- monoclinic gallium(III) oxide, Fe incorporated on the Ga sublattice, at the 4i position with 6 O nearest neighbours at 2.00 Å on average: DD-RSH-CAM (remark: the carriers may be the host's own; a charge may not be stable; this method missed its lab check on levels) emission width at 300 K (electron capture at charge +3) 0.68 eV
- aluminum nitride, Ba incorporated on the Al sublattice: HSE06 (remark: not checked against measurements) emission width at 300 K (electron capture at charge 0) 0.61 eV
- ZrO2 (space group P42/nmc), interstitial Ni: DD-RSH-CAM (remark: a lower state may be missing; this method missed its lab check on levels) emission width at 300 K (hole capture at charge +1) 0.76 eV
- 4H-silicon carbide, In incorporated on the C sublattice, at the 2b Wyckoff position with 4 Si nearest neighbours, average distance 1.88 Å: HSE06 (remark: not checked against measurements) emission width at 300 K (hole capture at charge -1) 0.41 eV
- Al7 In1 N8 (space group Cm, no. 8), Mg incorporated on the In sublattice, alloy with an ordered atomic arrangement: DD-RSH-CAM (remark: this method missed its lab check on levels) emission width at 300 K (electron capture at charge 0) 0.64 eV
- α-arsenic selenide, Cu incorporated on the As sublattice, 4e Wyckoff site, 3 Se neighbours, mean distance 2.43 Å: HSE06 (remark: this method missed its lab check on levels) emission width at 300 K (electron capture at charge -1) 0.28 eV
- YAG (yttrium aluminum garnet), Ni incorporated on the Al sublattice, Wyckoff 16a site, 6-fold coordinated by O, mean neighbour distance 1.92 Å: DD-RSH-CAM (remark: this method missed its lab check on levels) emission width at 300 K (electron capture at charge 0) 0.77 eV
- indium gallium zinc oxide (space group R3m, no. 160), Cr incorporated on the Zn sublattice: DD-RSH-CAM (remark: this method missed its lab check on levels) emission width at 300 K (hole capture at charge +1) 0.80 eV
- α-aluminum oxide, Sr incorporated on the Al sublattice: HSE06 (remark: a lower state may be missing; a charge may not be stable; not checked against measurements) emission width at 300 K (electron capture at charge 0) 0.94 eV
- Al7 N8 Sc1 (space group Cm, no. 8), Be incorporated on the Al sublattice, atomically ordered alloy, substitution at the 2a Wyckoff site, 4 neighbouring N atoms, average site–N distance 1.91 Å: DD-RSH-CAM (remark: this method missed its lab check on levels) emission width at 300 K (electron capture at charge 0) 0.63 eV
- magnesia, Pd incorporated on the Mg sublattice: HSE06 emission width at 300 K (hole capture at charge -1) 0.78 eV
- BN (space group F-43m), Co on B's site: DD-RSH-CAM (remark: this method missed its lab check on levels) emission width at 300 K (electron capture at charge 0) 0.59 eV
- B-tantala, Pd interstitial: HSE06 (remark: a lower state may be missing; this method missed its lab check on levels) emission width at 300 K (hole capture at charge +1) 0.73 eV
- α-silicon nitride (space group P31c, no. 159), Ga incorporated on the Si sublattice, Wyckoff position 6c, coordinated by 4 N at an average distance of 1.73 Å: DD-RSH-CAM (remark: a lower state may be missing; this method missed its lab check on levels) emission width at 300 K (electron capture at charge 0) 0.70 eV
- zinc-blende GeSi, Er incorporated on the Si sublattice: HSE06 (remark: not converged with the cell's size; a charge may not be stable; not checked against measurements) emission width at 300 K (electron capture at charge 0) 0.31 eV
- Al7 Ga1 N8 (space group Cm, no. 8), Ni incorporated on the Ga sublattice, alloy with an ordered atomic arrangement: DD-RSH-CAM (remark: this method missed its lab check on levels) emission width at 300 K (electron capture at charge 0) 0.67 eV
- HfZrO4 (space group P-1), Au on Zr's site, an ordered alloy: HSE06 emission width at 300 K (hole capture at charge -2) 0.73 eV
- o-hafnia (space group Pca21, no. 29), K interstitial: DD-RSH-CAM (remark: the carriers may be the host's own; a lower state may be missing; this method missed its lab check on levels) emission width at 300 K (hole capture at charge 0) 0.74 eV